| crystal | space group | system | theory | result |
|---|---|---|---|---|
| bixbyite diindium trioxide | #206 | complex of O-site F and In-site Si, defect charge +2, C1 point symmetry | HSE06 at r2SCAN's lattice | average distance between the defect Si atom and 4 neighboring O atoms 1.686 Å; average distance between the defect F atom and 3 neighboring In atoms 2.202 Å |
| ordered Hf₀.₅Zr₀.₅O₂ | #7 | complex of Hf-site Ga and Hf-site Si, polar orthorhombic phase, alternating Hf and Zr (001) layers, charge state -1, C1 symmetry | DFT (r2SCAN) | average distance between the defect Si atom and 4 neighboring O atoms 1.660 Å; net μ_spin 0 Bohr magnetons |
| beta-gallium sesquioxide | - | complex of Ga-site Mg and Ga-site Si, defect charge 0, Ga_6c and Ga_4c sites, C1 point symmetry | DFT (r2SCAN) | average distance between the defect Si atom and 4 neighboring O atoms 1.649 Å; net μ_spin 0 Bohr magnetons |
| hexagonal lanthanum sesquioxide | #164 | complex of La-site Hf and La-site Si, charge state +2, 4-coordinated O site, C1 but close to Cs symmetry | RPBE at r2SCAN's lattice | average distance between the defect Si atom and 4 neighboring O atoms 1.672 Å |